PET-OMat-S (machine-learned potential) predicts that Fe4CoGa5 (P4/mmm) has a shear modulus (Hill average) of 63.16 GPa, a Young's modulus (Hill average) of 168.6 GPa, an elastic constant C11 of 213.0 GPa, an elastic constant C12 of 153.2 GPa, an elastic constant C13 of 145.0 GPa and an elastic constant C33 of 216.6 GPa.
vdW-DF2 gives LiSbS (P2_1/m, no. 11) a shear modulus (Hill average) of 16.46 GPa, a Young's modulus (Hill average) of 40.48 GPa, a Poisson's ratio (Hill average) of 0.230, a longitudinal speed of sound in a polycrystal of 3.688 km/s, a transverse speed of sound in a polycrystal of 2.185 km/s and an elastic Debye temperature of 243.8 K.
PET-OMat-S (machine-learned potential) gives UFe2Si2 (I4/mmm, no. 139) a shear modulus (Hill average) of 84.73 GPa, a Young's modulus (Hill average) of 218.2 GPa, an elastic constant C11 of 242.2 GPa, an elastic constant C12 of 180.0 GPa, an elastic constant C13 of 97.87 GPa and an elastic constant C33 of 306.4 GPa.
DFT (PBEsol) predicts that KCs3I4 (Cmmm, no. 65) has a shear modulus (Hill average) of 4.74 GPa, a Young's modulus (Hill average) of 12.36 GPa, a Poisson's ratio (Hill average) of 0.302, a longitudinal speed of sound in a polycrystal of 2.123 km/s and a transverse speed of sound in a polycrystal of 1.130 km/s.
PET-OMAD-S (machine-learned potential) gives Zr3Ru4Ge4 (Immm, no. 71) a shear modulus (Hill average) of 71.53 GPa, a Young's modulus (Hill average) of 189.2 GPa, a Poisson's ratio (Hill average) of 0.323, a longitudinal speed of sound in a polycrystal of 5.503 km/s, a transverse speed of sound in a polycrystal of 2.816 km/s and an elastic Debye temperature of 371.1 K.
GFN1-xTB (tight binding) gives Pb4ZnSe4Te (P3m1, no. 156) a shear modulus (Hill average) of 27.48 GPa, a Young's modulus (Hill average) of 73.18 GPa, a Poisson's ratio (Hill average) of 0.332, a longitudinal speed of sound in a polycrystal of 3.644 km/s, a transverse speed of sound in a polycrystal of 1.829 km/s and an elastic Debye temperature of 203.5 K.
DFT (PBEsol) gives double perovskite LiLa2NbO6 a shear modulus (Hill average) of 55.17 GPa, a Young's modulus (Hill average) of 140.4 GPa, a Poisson's ratio (Hill average) of 0.273, a longitudinal speed of sound in a polycrystal of 5.332 km/s and a transverse speed of sound in a polycrystal of 2.980 km/s.
PET-OMat-S (machine-learned potential) gives MnCu2 (Immm, no. 71) (remark: doubtful: it relaxed to a cell whose proportions differ from the given one's by over 8%) a shear modulus (Hill average) of 38.70 GPa, a Young's modulus (Hill average) of 105.3 GPa, a Poisson's ratio (Hill average) of 0.360, a longitudinal speed of sound in a polycrystal of 4.713 km/s, a transverse speed of sound in a polycrystal of 2.203 km/s and an elastic Debye temperature of 317.1 K.
PET-OMAD-S (machine-learned potential) gives V3Re4 (R-3) a shear modulus (Hill average) of 119.2 GPa, a Young's modulus (Hill average) of 314.3 GPa, an elastic constant C11 of 445.2 GPa, an elastic constant C12 of 205.7 GPa, an elastic constant C13 of 210.7 GPa and an elastic constant C33 of 446.4 GPa.
SevenNet-l3i5 (machine-learned potential) gives Cd2Be2SeTe3 (P3m1, no. 156) a shear modulus (Hill average) of 6.58 GPa, a Young's modulus (Hill average) of 18.74 GPa, an elastic constant C11 of 44.11 GPa, an elastic constant C12 of 41.96 GPa, an elastic constant C13 of 29.19 GPa and an elastic constant C33 of 91.90 GPa.
PET-OMAD-S (machine-learned potential) predicts that Nb5In3 (Cmmm, no. 65) (with the lattice vectors of Hf5In3) has a shear modulus (Hill average) of 24.10 GPa, a Young's modulus (Hill average) of 66.08 GPa, a Poisson's ratio (Hill average) of 0.371, a longitudinal speed of sound in a polycrystal of 3.841 km/s, a transverse speed of sound in a polycrystal of 1.739 km/s and an elastic Debye temperature of 211.4 K.
PET-MAD-S 1.6+D3(BJ) (machine-learned potential) predicts that Li2InGaS4 (I-42m, no. 121) has a shear modulus (Hill average) of 22.10 GPa, a Young's modulus (Hill average) of 57.53 GPa, an elastic constant C11 of 69.82 GPa, an elastic constant C12 of 49.76 GPa, an elastic constant C13 of 34.79 GPa and an elastic constant C33 of 61.96 GPa.
MACE-MPA-0 (machine-learned potential) gives MnAu4Zn3 (I4/mmm, no. 139) a shear modulus (Hill average) of 19.28 GPa, a Young's modulus (Hill average) of 54.83 GPa, an elastic constant C11 of 166.1 GPa, an elastic constant C12 of 72.15 GPa, an elastic constant C13 of 114.9 GPa and an elastic constant C33 of 121.5 GPa.
DFT (PBEsol) gives Li3AgSc4Se8 (P-3m1, no. 164) (with the lattice vectors of Li3AgLu4Se8) a shear modulus (Hill average) of 23.44 GPa, a Young's modulus (Hill average) of 58.76 GPa, an elastic constant C11 of 89.44 GPa, an elastic constant C12 of 25.77 GPa, an elastic constant C13 of 14.24 GPa and an elastic constant C33 of 73.63 GPa.
SevenNet-l3i5 (machine-learned potential) predicts that nickel(II) telluride (NiTe) (I4/m, no. 87) has a shear modulus (Hill average) of 18.95 GPa, a Young's modulus (Hill average) of 52.56 GPa, an elastic constant C11 of 87.98 GPa, an elastic constant C12 of 73.34 GPa, an elastic constant C13 of 59.16 GPa and an elastic constant C33 of 145.8 GPa.
PET-OMAD-S (machine-learned potential) gives Mg2HgBN3 (I4/mmm, no. 139) a shear modulus (Hill average) of 34.95 GPa, a Young's modulus (Hill average) of 95.51 GPa, an elastic constant C11 of 147.1 GPa, an elastic constant C12 of 114.9 GPa, an elastic constant C13 of 94.97 GPa and an elastic constant C33 of 169.3 GPa.
DFT (PBEsol) predicts that Fe7Ni (I4/mmm, no. 139) has a shear modulus (Hill average) of 88.44 GPa, a Young's modulus (Hill average) of 225.5 GPa, an elastic constant C11 of 304.9 GPa, an elastic constant C12 of 70.23 GPa, an elastic constant C13 of 128.9 GPa and an elastic constant C33 of 236.2 GPa.
SG4 gives Ir7Hg (Fm-3m, no. 225) a shear modulus (Hill average) of 168.2 GPa, a Young's modulus (Hill average) of 433.7 GPa, an elastic constant C11 of 507.1 GPa, an elastic constant C12 of 261.6 GPa, an elastic constant C44 of 207.6 GPa and a Poisson's ratio (Hill average) of 0.289.
SevenNet-l3i5 (machine-learned potential) gives Zr2NiGeSi (C2/m, no. 12) a shear modulus (Hill average) of 66.19 GPa, a Young's modulus (Hill average) of 173.0 GPa, a Poisson's ratio (Hill average) of 0.307, a longitudinal speed of sound in a polycrystal of 5.893 km/s, a transverse speed of sound in a polycrystal of 3.109 km/s and an elastic Debye temperature of 405.8 K.
PET-OMat-S+D3(BJ) (machine-learned potential) predicts that zirconium germanate (ZrGeO4) (I4_1/amd, no. 141) has a shear modulus (Hill average) of 81.71 GPa, a Young's modulus (Hill average) of 215.5 GPa, an elastic constant C11 of 345.2 GPa, an elastic constant C12 of 79.04 GPa, an elastic constant C13 of 135.8 GPa and an elastic constant C33 of 409.8 GPa.
PET-MAD-S 1.6 (machine-learned potential) gives KCuF6 (R-3, no. 148) a shear modulus (Hill average) of 7.63 GPa, a Young's modulus (Hill average) of 20.69 GPa, an elastic constant C11 of 42.01 GPa, an elastic constant C12 of 16.86 GPa, an elastic constant C13 of 12.29 GPa and an elastic constant C33 of 48.71 GPa.
MACE-MPA-0 (machine-learned potential) gives CrV2NbN4 (R3m, no. 160) a shear modulus (Hill average) of 89.44 GPa, a Young's modulus (Hill average) of 239.2 GPa, an elastic constant C11 of 363.5 GPa, an elastic constant C12 of 191.5 GPa, an elastic constant C13 of 192.2 GPa and an elastic constant C33 of 329.7 GPa.
PET-MAD-S 1.6 (machine-learned potential) gives yttrium disilicide (YSi2) (C2/m, no. 12) a shear modulus (Hill average) of 42.41 GPa, a Young's modulus (Hill average) of 108.8 GPa, an energy relative to the I41/amd structure of -8.02 meV/atom, a Poisson's ratio (Hill average) of 0.283, a longitudinal speed of sound in a polycrystal of 5.885 km/s and a transverse speed of sound in a polycrystal of 3.239 km/s.
PET-MAD-S 1.6 (machine-learned potential) gives RbCuF6 (R-3, no. 148) a shear modulus (Hill average) of 4.49 GPa, a Young's modulus (Hill average) of 12.38 GPa, an elastic constant C11 of 29.22 GPa, an elastic constant C12 of 11.09 GPa, an elastic constant C13 of 8.52 GPa and an elastic constant C33 of 36.81 GPa.